Computed values

Q: What does DFT (PBEsol) give for the Si vacancy on the Si/Zr-terminated (211) surface of CuAl₂-type Zr₂Si (unreconstructed surface, lowest-energy termination) (remark: not checked against measurements; this ideal face wouldn't be stable in equilibrium)?
A: The effective formation energy (stoichiometric bulk reference, 300 °C) is 0.68 eV.

Q: What does RPBE give for an adsorbed Si atom on Si/Ti-terminated Ti₅Si₃(0001) (Mn₅Si₃ structure) (unreconstructed surface, lowest-energy termination) (remark: not checked against measurements; uses lower magnetic states in which it wasn't relaxed)?
A: The effective formation energy (stoichiometric bulk reference, 300 °C) is 1.21 eV.

Q: What does DFT (PBEsol) give for Al on Zr's site paired with one Zr vacancy in Al3 Zr1 in I4/mmm (D0₂₃ structure) (remark: the same calculation in r2SCAN missed its lab check on diffusion in compounds)?
A: The effective energy of formation of the defect at 300 °C, stoichiometric crystal is 3.38 eV.

Task: estimate the r2SCAN meta-GGA result for the Al adatom on Al/Ni-terminated D513 Ni2Al3(01-11) (unreconstructed surface, lowest-energy termination) (remark: not checked against measurements; this ideal face wouldn't be stable in equilibrium).
Answer: effective formation energy (stoichiometric bulk reference, 300 °C) 0.27 eV

Task: estimate the RPBE result for Si on Sc's site paired with one Sc vacancy in Sc1 Si1 in Cmcm (remark: the same calculation in r2SCAN missed its lab check on diffusion in compounds; its lowest form is 2 × Sc vacancy plus Si interstitial).
Answer: effective energy of formation of the defect at 300 °C, stoichiometric crystal 4.40 eV

Q: What does r2SCAN meta-GGA give for the Al vacancy on Al/Au-terminated fluorite AuAl2(110) (ideal cut) (remark: not checked against measurements; this ideal face wouldn't be stable in equilibrium)?
A: The effective formation energy (stoichiometric bulk reference, 300 °C) is 0.62 eV.

Task: estimate the RPBE result for the Au monovacancy on the mixed Al–Au termination of P21/m AuAl(10-1) (ideally cut from the bulk at the most stable terminating plane, unit-cell β of 92°) (remark: not checked against measurements; this ideal face wouldn't be stable in equilibrium).
Answer: effective formation energy (stoichiometric bulk reference, 300 °C) 0.49 eV

Q: What does r2SCAN meta-GGA give for the Ti vacancy on Si/Ti-terminated C49 TiSi2(001) (ideal cut) (remark: not checked against measurements; a lower form of the defect may exist; may not be converged with the cell's size; uses lower magnetic states in which it wasn't relaxed; this ideal face wouldn't be stable in equilibrium)?
A: The effective formation energy (stoichiometric bulk reference, 300 °C) is 0.56 eV.

Task: estimate the DFT (PBEsol) result for the V adatom on the Si/V-terminated C40-VSi₂(11-20) surface (unreconstructed surface, lowest-energy termination) (remark: not checked against measurements; its lowest form is V on Si's site plus Si adatom; may include the magnetism of the slab's underside; uses lower magnetic states in which it wasn't relaxed; this ideal face wouldn't be stable in equilibrium).
Answer: effective formation energy (stoichiometric bulk reference, 300 °C) 1.31 eV

Task: estimate the DFT (PBEsol) result for the Al vacancy on Ca-terminated C15 Al2Ca(100) (ideal cut, lowest-energy termination) (remark: not checked against measurements; its lowest form is Ca vacancy plus Ca on Al's site; this ideal face wouldn't be stable in equilibrium).
Answer: effective formation energy (stoichiometric bulk reference, 300 °C) 0.41 eV

Q: What does RPBE give for Si on Rh's site paired with one Rh vacancy in Rh1 Si1 in Pnma (remark: the same calculation in r2SCAN missed its lab check on diffusion in compounds)?
A: The effective energy of formation of the defect at 300 °C, stoichiometric crystal is 4.18 eV.

Task: estimate the RPBE result for the Al monovacancy on the Al termination of D022-type Al₃Ti(001) (unreconstructed surface, lowest-energy termination) (remark: not checked against measurements).
Answer: effective formation energy (stoichiometric bulk reference, 300 °C) 0.64 eV

Task: estimate the r2SCAN meta-GGA result for the Al vacancy on Al-terminated θ-CuAl2(211) (unreconstructed surface, lowest-energy termination) (remark: not checked against measurements; this ideal face wouldn't be stable in equilibrium).
Answer: effective formation energy (stoichiometric bulk reference, 300 °C) 0.39 eV

Q: What does DFT (PBEsol) give for an adsorbed Si atom on Si/Ta-terminated Ta₂Si(101) (CuAl₂ structure) (unreconstructed surface, lowest-energy termination) (remark: not checked against measurements; this ideal face wouldn't be stable in equilibrium)?
A: The effective formation energy (stoichiometric bulk reference, 300 °C) is -1.30 eV.

Task: estimate the DFT (PBEsol) result for a surface Si vacancy on Si-terminated ZrSi₂(021) (C49 structure) (surface reconstructed within the as-cleaved cell, lowest-energy structure found) (remark: not checked against measurements; uses lower magnetic states in which it wasn't relaxed).
Answer: effective formation energy (stoichiometric bulk reference, 300 °C) 0.87 eV

Task: estimate the r2SCAN meta-GGA result for Ru on Si's site paired with one Si vacancy in RuSi in Pm-3m (remark: this method missed its lab check on diffusion in compounds; uses lower magnetic states in which it wasn't relaxed).
Answer: effective energy of formation of the defect at 300 °C, stoichiometric crystal 4.99 eV

Q: What does r2SCAN meta-GGA give for an adsorbed Al atom on Al/Ru-terminated Ru₂Al₃(110) (Os₂Al₃ structure) (without surface reconstruction) (remark: not checked against measurements; this ideal face wouldn't be stable in equilibrium; uses lower magnetic states in which it wasn't relaxed)?
A: The effective formation energy (stoichiometric bulk reference, 300 °C) is 0.05 eV.

Q: What does RPBE give for a surface Si vacancy on Si-terminated TaSi₂(10-12) (C40 structure) (unreconstructed surface, lowest-energy termination) (remark: not checked against measurements; uses lower magnetic states in which it wasn't relaxed; this ideal face wouldn't be stable in equilibrium)?
A: The effective formation energy (stoichiometric bulk reference, 300 °C) is 0.75 eV.

Task: estimate the DFT (PBEsol) result for a single Zr adatom on the Al-terminated P6/mmm Zr₄Al₃(0001) surface (unreconstructed surface, lowest-energy termination) (remark: not checked against measurements; may include the magnetism of the slab's underside; uses lower magnetic states in which it wasn't relaxed).
Answer: effective formation energy (stoichiometric bulk reference, 300 °C) 0.72 eV

Task: estimate the DFT (PBEsol) result for Al on Y's site paired with one Y vacancy in Al2 Y1 in Fd-3m (remark: the same calculation in r2SCAN missed its lab check on diffusion in compounds).
Answer: effective energy of formation of the defect at 300 °C, stoichiometric crystal 3.71 eV

Task: estimate the DFT (PBEsol) result for Ta adatom on D0_22 Al₃Ta(001) (Al-terminated) (unreconstructed surface, lowest-energy termination) (remark: not checked against measurements; its lowest form is Ta on Al's site plus Al adatom; this ideal face wouldn't be stable in equilibrium).
Answer: effective formation energy (stoichiometric bulk reference, 300 °C) 1.13 eV

Q: What does RPBE give for Cu adatom on CuAl(20-1) (C2/m, Al/Cu-terminated) (ideal cut, cell with β = 125°) (remark: not checked against measurements; a lower form of the defect may exist; another, rearranged cut of this plane is lower; this ideal face wouldn't be stable in equilibrium)?
A: The effective formation energy (stoichiometric bulk reference, 300 °C) is 0.13 eV.

Q: What does DFT (PBEsol) give for Si on Rh's site paired with one Rh vacancy in Rh2Si in Pnma (remark: the same calculation in r2SCAN missed its lab check on diffusion in compounds)?
A: The effective energy of formation of the defect at 300 °C, stoichiometric crystal is 3.92 eV.

Q: What does RPBE give for an adsorbed Pd atom on Pd/Si-terminated Pd₂Si(10-10) (Fe₂P structure) (unreconstructed surface, lowest-energy termination) (remark: not checked against measurements; the crystal distorts easily, so it may depend on the cell)?
A: The effective formation energy (stoichiometric bulk reference, 300 °C) is 0.15 eV.